In-Ga-Zn oxide (amorphous, 4:2:3 metal atomic ratio), O atom (bonded to 2 In, 1 Ga and 1 Zn; 2.64 Å from the defect) at an O vacancy (charge +2; the missing O was bonded to 2 In, 1 Ga and 1 Zn; nearest metals Zn at 2.0 Å, In at 2.2 Å, Ga at 2.3 Å, In at 2.6 Å and Zn at 3.1 Å) | HSE06 on r2SCAN geometries (remark: such values missed their lab check; a learned potential made the glass; the sign means little, as η is near 1) | ¹⁷O QCC (C_Q) -1.62 MHz
an isolated pair of neutral N and Sc atoms, lowest electronic state found, head-on collision, by centre-of-mass energy | scalar-relativistic r2SCAN (remark: not checked against measurements; the basis may hold a barely bound electron too tightly) | classical turning point at 300 eV 0.543 angstrom